Computed values

- ZnTe, Al substituting for Zn (AlZn), defects of charge +1 at 1 × 10²⁰ cm⁻³, no scattering by free electrons or holes: HSE06 (partly with r2SCAN force constants) + T-matrix and Boltzmann transport (remark: the same calculation in r2SCAN missed its lab check on dopants that give free carriers) lattice thermal conductivity at 300 K with defect scattering from the mass difference only 17.1 W/m-K
- MgO, Nb substituting for Mg (NbMg), charge 0, spin 3/2, about Oh symmetry, nucleus: O with 5 Mg at 2.02 to 2.12 Å and 1 Nb at 2.21 Å, 2.21 Å from the atom with the most spin, mean of 6 alike: PBEsol on HSE06 geometries Fermi contact hyperfine coupling a_iso of ¹⁷O 1.06 MHz, A_dip(¹⁷O) (A∥ = A_iso + 2A_dip) 2.13 MHz, CQ(¹⁷O) -0.75 MHz, site spin magnetisation (Voronoi-cell integration) 0.111 electrons
- O_i point defect near the interface of a-Al2O3 on a-InGaZn4O7, on the a-Al2O3 side, 0.3 Å from interface 2, bonds to Al: 3 at charge 0, 3 at charge -2: r²SCAN (remark: one site in one model; the defect moves or rebonds away from this site; not converged with the cell's size; the same calculation in HSE06 missed its lab check) thermodynamic charge-state transition energy (0/-2) measured from the valence band top of amorphous InGaZn4O7 0.68 eV
- CoSi2 in Fm-3m, P bound to the Co vacancy, P coordinated by 8 Si: r²SCAN (remark: not checked against measurements) Eb of interstitial P to the vacancy (no ZPE, Eb > 0 for attraction) 1.83 eV, Eb of interstitial P to the vacancy (with ZPE, Eb > 0 for attraction) 1.84 eV
- hydroxylated β-Ga2O3(010), with 5.8 terminal OH and 5.8 bridging OH per nm², Ga atom (in CH2Ga; bonded to C, and to 3 O of the surface) of the adsorbed product of the step O-GaMe2* → O-Ga(CH2)* + CH4 (earlier: GaMe3 binds at O-H and loses Me as CH4), coverage 0.73 per nm²: HSE06 ΔSCF on r2SCAN+rVV10 geometries (remark: its lab check passed, but had no case like this; its calibration, in a metal, may not carry over; the product may have lower forms) Ga 2p3/2 binding energy (referenced to the vacuum level of the adsorbate-free surface, calibrated to one measured line) 1122.99 eV
- TiAl3 in I4/mmm, unsupported Ø 0.47 nm nanowire with [110] axial orientation, made, D022, Al4Ti2 per repeat unit, i.e. 6 atoms: PBEsol on rescaled r2SCAN geometries (remark: not checked against measurements; partly reconstructed from the ideal cut) energy per atom relative to the bulk crystal at 0 K (excess atoms referenced to Ti metal) 1.693 eV per atom, 0 K surface excess energy per nominal area with a metallic Ti reservoir for off-stoichiometric atoms 2.04 J/m^2
- isolated NO molecule on unsupported graphene with a V6 pore (one hexagon removed) terminated by 6 H atoms, one per edge atom, chemisorbed: r2SCAN+rVV10 (remark: bonds of the sheet break open; the molecule pulls one of the sheet's atoms from its place; one such state, which may not be the lowest) closest O(molecule)···C(sheet) contact 1.47 angstrom, r_NO of the molecule 1.407 angstrom, maximum atomic displacement in the sheet 1.39 angstrom, net spin magnetisation 1 μ_B
- TiN(001)/a-HfO2/a-SiO2/TiN(001) with 1.7 nm⁻² of excess O, N vacancy (4.2 Å into the electrode from the electrode's outer plane against the amorphous HfO2; nearest its centre are Ti at 2.1 Å, Ti at 2.1 Å and Ti at 2.2 Å) in a stack: PBEsol on r2SCAN geometries (remark: atoms' shifts narrowly missed their lab check; one small model of the interface; the stack has a lower, rebuilt form) defect-induced Ti 2p BE shift without final-state effects (mean of 2 atoms 2.1 Å from the defect center) -0.29 eV, defect-induced Ti 2p BE shift without final-state effects (mean of 4 atoms 2.2 Å from the defect center) -0.33 eV, defect-induced N 1s core-level binding energy shift (initial-state approximation, mean of 10 atoms at 3.0 Å from the defect centre, lower-valued of 2 groups there) 0.03 eV, defect-induced chemical shift of the nitrogen 1s binding energy (initial state, one atom, higher-valued of 2 environments at 3.0 Å from the defect centre) 0.08 eV
- a-Ga-Zn-O (cation ratio Ga:Zn = 5:1), O atom (bonded to 3 Ga; 3.58 Å from the defect) at an O vacancy holding one H (charge -1; as H on metal; the missing O was bonded to 3 Ga; nearest metals Ga at 1.6 Å, Ga at 1.7 Å, Ga at 2.2 Å, Ga at 3.2 Å and Ga at 3.3 Å): r²SCAN (remark: not checked against measurements; a learned potential made the glass; metals trap two of the electrons; without the cell's charged background, about 0.2 eV higher per unit of positive charge; with the core hole its sign may differ) ΔEB(O 1s, initial state) with respect to the pristine-film O average -0.28 eV, initial-state O 1s core-level binding energy shift relative to the same atom in the defect-free structure -0.07 eV
- m-HfO2 (111) slab in vacuum (P21/c, 6 cation layers), unpassivated slab, 1 Al in place of Hf and 1 interstitial H per 49 Å² in-plane cell, dopants in the second cation plane from the surface: r2SCAN+rVV10 (remark: not checked against measurements) site-averaged aluminum effective coordination number 4.0, mean distance from Al to its bonded neighbours 1.783 angstrom, average Bader charge of Al 2.48 e, shortest Al–H distance 2.54 angstrom, average bond vector change in regions remote from the dopants 0.04 angstrom
- bilayer of WSiGeN4 (N-Si-N-W-N-Ge-N from the bottom) in AbBcBbA CbBaBbC stacking, atomic planes listed from the bottom, A/B/C for anions and a/b/c for cations: r2SCAN+rVV10 (remark: not checked against measurements) total energy minus that of the AbBcBbA BaAcAaB stacking 44.54 meV per unit cell, electrostatic potential step Δφ across the slab (vacuum above minus below) -984.9 mV, electron transfer from the bottom layer to the top layer -0.52 ×10¹² cm⁻²
- wurtzite GaN in P63mc, Si on Ga's site next to interstitial N, charge +1, Cs symmetry: HSE06 at r2SCAN's lattice d(N–N) at the defect 1.342 angstrom, minimum Si-N bond distance at the defect site 1.688 angstrom
- α-cristobalite SiO2(101) with 4.9 single silanols per nm², reaction O-AlCl2* + H2O2 → O-AlCl(OOH)* + HCl (co-reactant's ligand exchange; following O-H* + AlCl3 → O-AlCl2* + HCl; the grafted Al is bonded to one O and one OH of the surface), 1.63 nm² cell: r2SCAN+rVV10 (remark: this method missed its lab check on barriers; a higher saddle may lie on the way) activation energy from the adsorbed state 1.25 eV, energy of the transition state with respect to the infinitely separated reactants 0.23 eV, backward activation energy from the adsorbed product complex 0.48 eV
- amorphous phase of Nb3Al, static configuration from a melt quench: r2SCAN + Kubo-Greenwood on PBEsol geometries (remark: this method missed its lab check on glasses; not fully relaxed; a learned potential made the glass) ρ(T → 0) 129 μΩ-cm
- a-SiBCN containing 8 at.% H (Si28B24N54C8H10 cell), reaction B-C + CH3OH → B-OCH3 + H-C of one molecule with one B-C bond, for one 1.65 Å bond between the attacked B (bound to 2 N, 1 C) and the leaving C (bound to 3 B, 1 Si, at 103°, 113° and 117° to the bond), selected for a low-energy transition state: transition-state theory on r2SCAN+rVV10 (remark: not checked against measurements; the glass is a bond-switching model; this glass's gap and easiest reactions may be those of defects; no tunnelling or back reaction) log10 of the first-order rate constant in s⁻¹ at 400 °C for a molecule adjacent to the bond 2.0, log10 of the number of reactions per bond per second at 400 °C when equilibrated with the gas at 1 bar -2.3, log10 of the first-order rate constant in s⁻¹ at 900 °C for a molecule adjacent to the bond 6.7, log10 of the number of reactions per bond per second at 900 °C when equilibrated with the gas at 1 bar 0.5
- non-crystalline In–Ga–Zn oxide with [In]:[Ga]:[Zn] = 3:2:1, O atom (bonded to 1 In, 1 Ga and 1 Zn at 1.82 to 2.31 Å), non-defective cell, melt-quench realization 5: r2SCAN with semicore states (remark: such values missed their lab check; a learned potential made the glass) NQCC C_Q for ¹⁷O 4.07 MHz